Task: estimate the PBEsol result for tetragonal ZrOS [P4/nmm] (-3.6% biaxial strain in the (110) plane).
Answer: electron effective mass 0.38 m₀

Task: estimate the r2SCAN result for tetragonal ZrO₂ (P = 7.5 GPa).
Answer: electron effective mass 0.81 m₀

Task: estimate the r2SCAN result for TiMnO4 [Pmn21] (remark: not the ground state).
Answer: electron effective mass 2.54 m₀

Q: What does LDA give for sulvanite-type Cu3TaS4 [P-43m]?
A: The electron effective mass is 1.19 m₀.

Q: What does PBEsol give for SiGe [P3m1] (+1% biaxial strain in the (10-10) plane) (remark: doubtful: the gap is so narrow that the bands may be inverted)?
A: The electron effective mass is 0.28 m₀.

Task: estimate the PBE result for Lu₂GaAlO₆ [C2/m].
Answer: electron effective mass 0.35 m₀

Q: What does vdW-DF give for YInGa₂O₆ [P3̄m1]?
A: The electron effective mass is 0.28 m₀.

Q: What does LDA give for LaSb₅O₁₂ [R3̄m] (+1.5% biaxial strain parallel to (0001), zero out-of-plane strain)?
A: The electron effective mass is 1.27 m₀.

Q: What does r2SCAN give for Mg3ZnS2Se2 [I4/mmm]?
A: The electron effective mass is 0.26 m₀.

Q: What does PBEsol give for Hf₂ZrTiSe₈ [P4̄2m] (remark: doubtful: the gap is so narrow that the bands may be inverted)?
A: The electron effective mass is 0.09 m₀.

Q: What does PBEsol give for Cd₄Mg₃ZnTe₈ [I4̄m2] (P = 1.5 GPa)?
A: The electron effective mass is 0.11 m₀.

Task: estimate the PBEsol result for hexagonal delafossite CuScO₂ (-3% isotropic strain within the (0001) plane).
Answer: electron effective mass 1.08 m₀

Q: What does PBE give for HgCd₄Te₅ [I4̄]?
A: The electron effective mass is 0.04 m₀.

Q: What does PBEsol give for beta-LiAlH₄ (+2% [001] uniaxial strain, lateral dimensions fixed)?
A: The electron effective mass is 0.49 m₀.

Task: estimate the PW91 result for Cd3MgSn2O8 [Pm] (-2% biaxial strain in the (100) plane).
Answer: electron effective mass 0.18 m₀

In experiments on unstrained BP (zincblende, F-43m), the electron mass is 0.67 m_e (300 K).
Q: What does LDA give for wurtzite BP (-1% isotropic strain within the (0001) plane)?
A: The electron effective mass is 0.33 m₀.